Computed values

Crystal & Space group & Case & Theory & Remark & Result \\
\hline
a-SiO$_2$ with an OH site density of 4.1 sites/nm² & - & reaction [C2H3O2]* + HfCp2Cl2 → Cl* + [C2H3O2]Hf(C5H5)2Cl (HfCp2Cl2 = dichlorobis(cyclopentadienyl)hafnium) at a full inhibitor layer of acetic acid (bound by AcOH + OH* → C2H3O2* + H2O; 3.4 per nm²), 1.45 nm² cell, gas at 10 Pa & transition-state theory on optB88-vdW//r2SCAN+rVV10 & not checked against measurements; a spectator ligand has slipped on or left its metal; from a constrained structure, not a true saddle; one patch of a glass that a learned potential made; the slab has a lower form; with estimated vibrations & log10 of net reaction events per site per second at 150 °C, disregarding competing reactions -15.7; log10 of net reaction events per site per second at 250 °C, disregarding competing reactions -13.3; log10 of net reaction events per site per second at 350 °C, disregarding competing reactions -11.6 \\
gas-phase dissociative ionization e⁻ + SnHMe → SnH + CH3⁺ + 2 e⁻ & - & - & CCSD(T)//ωB97X-D3(BJ) & not checked against measurements & 0 K thermochemical limit for the reaction 12.11 eV \\
bare Si(001)-2×1 surface with one C atom occupying the closest equivalent top-layer position that has no bond to the site & - & reaction Si2H6(g) → Si2H5* + H* (dissociative adsorption) at the two atoms of one dimer (bare Si and bare Si), 2.36 nm² cell & rev-vdW-DF2//r2SCAN+rVV10 & r2SCAN+rVV10 missed its lab check on barriers & transition-state energy relative to the adsorbed state 0.22 eV; ΔE$_{TS}$ with reactants at infinite separation as reference -0.35 eV; reverse reaction barrier 1.92 eV; energetic span of the reaction path (largest rise from any state to a later one) 0.22 eV \\
gas-phase dissociative electron attachment e⁻ + RhCp(CO)(CNMe) → RhCp(CO) + CNMe⁻ (as loosely held pieces) & - & CNMe: methyl isocyanide & PBE0-D3(BJ)//ωB97X-D3(BJ) & not checked against measurements; a ground state's spin is unsure & 0 K thermochemical limit for the reaction 2.79 eV \\
intermediate in the aqueous cleavage of the Si-N bond of Si(OH)2-NH in the ring Si(OH)2NH(SiH2NH) (a cluster model of silicon nitride) by H3PO4 & - & 3 further explicit waters, etchant at 1 mol/L, associative path; at this point: adduct & B3LYP-D4/C-PCM & - & length of the Si–N bond to the leaving group 2.077 angstrom \\
amorphous phase of Al$_3$Li & - & melt-quenched & r2SCAN on PBEsol geometries & a learned potential made the glass & DOS(E$_F$) 0.35 states/(eV atom); energy above the Pm-3m crystal 0.107 eV/atom \\
loss of one H atom from adsorbed CH$_3$CH$_2$CHCH$_2$ to the Rh(111) surface, leaving CH$_3$CHCHCH$_2$* and H* & - & - & rev-vdW-DF2 & not checked against measurements & ΔE of reaction with adsorbates at infinite separation -0.49 eV \\
bare amorphous InGaZnO4 & - & C atom (in C5H5Mg; bonded to H and 2 C) of reacted MgCp2 (split into C5H5Mg (on O and Zn) and C5H5 (on In)), coverage 0.86 per nm² & r2SCAN ΔSCF on r2SCAN+rVV10 geometries & not checked against measurements; one small patch, and a learned potential made the glass; other products may be lower & C 1s core-level shift with respect to C bound to H, 2 C and Mg in gas-phase magnesocene -0.11 eV; initial-state part of the C 1s shift (relative to C bonded to H, 2 C and Mg in gaseous MgCp2) 1.19 eV; final-state (screening) part of the C 1s shift (relative to C bonded to H, 2 C and Mg in gaseous MgCp2) -1.30 eV \\
aqueous cleavage of the Si-O bond of Si(OPO(OH)2)(OSiH3)2-OSiH3 (a cluster model of SiO2) by HF2⁻ & - & 3 further explicit waters, etchant at 1 mol/L, associative path & PBE0-D3(BJ)/SMD//B3LYP-D4 & this method missed its lab check; the change with temperature is unreliable & log10(k$_{Eyring}$/s⁻¹) per bond at 80 °C with 1 mol/L etchant 7.4 \\
a-InGaZnO (In:Ga:Zn = 1:1:4) with one O atom replaced by N & - & at an O site originally bonded to Zn at 1.97 Å, Zn at 1.97 Å, In at 2.08 Å, In at 2.48 Å & DD-PBE0 & a learned potential made the glass; not checked against measurements, and a related check on crystals missed; one site in one model & energy of reaction of ½N$_2$ with the oxygen vacancy of charge 0 to give a filled site of charge -1 (Fermi level at the bottom of the conduction band, negative if energetically favourable) 0.66 eV; energy of reaction of ½N$_2$ with the oxygen vacancy of charge +2 to give a filled site of charge -1 (Fermi level at the bottom of the conduction band, negative if energetically favourable) -0.43 eV \\
non-resonant production of the Mn⁺/O⁻ ion pair by electron impact on gaseous MnO & - & - & ωB97M-V//ωB97X-D3(BJ) & not checked against measurements & 0 K thermochemical limit for the reaction 9.59 eV \\
AlClI$_3$ adsorbed on the Al-terminated Al$_3$Ti(110) surface & - & - & rev-vdW-DF2 & a bond is so stretched that an adsorbate may be little more than its pieces & shortest interfacial Al–Ti bond, adsorbate Al to surface Ti 2.69 angstrom; nearest-neighbour distance from adsorbate Al to surface Al 2.93 angstrom; shortest interfacial I–Al bond, adsorbate I to surface Al 2.85 angstrom; d_Al–Cl of the adsorbed species 2.18 angstrom; d_Al–I of the adsorbed species 2.64 angstrom \\
a-In-Ga-O (cation ratio In:Ga = 1:2) & - & In atom (neighbours O at 2.11, 2.12, 2.12 and 2.30 Å; nearest metal Ga at 2.88 Å; 3.34 Å from the defect) at an O vacancy holding one H (charge 0; as H on metal; the missing O was bonded to 1 In and 2 Ga; nearest metals Ga at 1.6 Å, Ga at 1.7 Å, In at 2.9 Å, Ga at 3.1 Å and Ga at 3.2 Å) & LAK on r2SCAN geometries & not checked against measurements; a learned potential made the glass; the isotropic part lacks core polarization; this form is never the stable one in HSE06 & isotropic hyperfine parameter a for In-115 1169 MHz; principal value of A(¹¹⁵In) with the smallest magnitude 1103 MHz; ¹¹⁵In hyperfine coupling tensor principal component (intermediate in magnitude) 1106 MHz; largest-magnitude eigenvalue of the In-115 hyperfine matrix 1296 MHz \\
H/Si(110) (H-capped everywhere but the reacting site) & - & band of the Si-H stretch of SiH3 bonded to Ge (2 modes per cell) at the reacting site after the step Si2H6(g) → SiH3* + SiH3* (at two bonded surface atoms (bare Ge and bare Ge)), 1.3 nm² cell & DFT-PBEsol & not checked against measurements; the product may have lower forms & IR band intensity per simulation cell (electric field along the surface normal) 0.3 km/mol \\
an isolated pair of neutral Mn and Ru atoms & - & lowest electronic state found, relative to the separate atoms & scalar-relativistic Hartree-Fock & not checked against measurements & interaction potential at an internuclear distance of 2 Å 3.064 eV \\
Ru substituting for Si at the (112)[1-10] symmetric tilt grain boundary in C11b MoSi2 & - & 1.22 solute atoms per nm² & DFT (r2SCAN) & not checked against measurements & segregation energy from the same sort of site in bulk MoSi$_2$ (negative if bound) at the most stable site -2.69 eV \\
Al-doped Si$_3$Ge (P-4m2, 1.5×10²¹ cm⁻³, 4.17% of Si sites substituted) & - & ordered alloy, periodic array of neutral dopants, site beside 2 Si and 2 Ge, at the undoped r2SCAN lattice, site symmetry mm2 & DFT (r2SCAN) & not checked against measurements; another form is close in energy, and other methods may prefer it & spin-orbit correction to the Fermi level's depth below the valence band maximum of the undoped host with rigid bands at the same hole density 0.037 eV \\
amorphous WO3 with 4.1 OH per nm² (a model of tungsten's native oxide) & - & reaction O-H* + Ru(C6H6)(chd) → O-Ru(chd)(C6H6·H)* (Ru(C6H6)(chd) = (benzene)(1,3-cyclohexadiene)ruthenium), 1.46 nm² cell, gas at 10 Pa & transition-state theory on HSE06-D3(BJ)//r2SCAN+rVV10 & r2SCAN+rVV10 missed its lab check on sticking probabilities; a lower path may exist; one patch of a glass that a learned potential made; with estimated vibrations & log10 of the first-order rate constant for reaction of the adsorbed species, in s⁻¹, at 250 °C 3.8 \\
Al–F bond cleavage in Al(CH$_3$CH(CH$_2$)CH$_3$)F$_2$* yielding Al(CH$_3$CH(CH$_2$)CH$_3$)F* and F* on the Al/Ir termination of IrAl(110) & - & - & optB88-vdW//rev-vdW-DF2 & this method puts whole depositions too far uphill & ΔE of reaction with adsorbates at infinite separation 0.74 eV \\
monocation [AuBr$_2$(H$_2$O)$_2$]⁺ in water solution & - & square planar, singlet & ωB97M-V/SMD//B3LYP-D4 with no outer waters & - & gold–bromine Wiberg bond order (WBO) 0.65; Wiberg bond order between Au and coordinated water 0.23 \\
TaN & P-6m2 & WC-type structure, in biaxial tension in (0001), equal strains in the plane, free along its normal & DFT (r2SCAN) & - & ΔV/V$_0$ at 0.8% biaxial strain 1.3 %; ΔV/V$_0$ at 2% biaxial strain 3.3 %; ΔV/V$_0$ at 4% biaxial strain 6.8 %; ΔV/V$_0$ at 6% biaxial strain 10.4 %; ΔV/V$_0$ at 8% biaxial strain 14.1 %; ΔV/V$_0$ at 10% biaxial strain 17.9 % \\
Cu & Fm$\bar{3}$m & W_Cu + H_i defect complex, 108-site supercell, 1.81 Å apart, sharing 3 host neighbours, H beside 3 Cu & DFT (r2SCAN) & not checked against measurements; may not be converged with the k-mesh & binding energy (positive for attraction) -0.012 eV \\
loss of one O atom from adsorbed CH$_3$C(O)O to the Ir(111) surface, leaving CH$_3$CO* and O* & - & - & harmonic transition-state theory on r2SCAN+rVV10//rev-vdW-DF2 & the same calculation in rev-vdW-DF2 missed its lab check on barriers & lg(k$_{fwd}$/s⁻¹) at 200 °C -2.3; lg(k$_{fwd}$/s⁻¹) at 300 °C 0.2; lg(k$_{fwd}$/s⁻¹) at 400 °C 2.0; log10 of the reverse rate coefficient in s⁻¹ per surface site at 300 °C, for unit coverages of the reacting species 3.2 \\
an O vacancy near the interface of HfO2/SiO2 on Si(110) & - & 0.6 Å into the amorphous SiO2 from interface 2, the first interface of SiO2 with HfO2, at a site bonded to 2 Hf + 1 Si & hybrid DFT (HSE06) & one site in one model; not converged with the cell's size; this method missed its lab check & effective correlation energy U_eff at charge state +1 -0.82 eV \\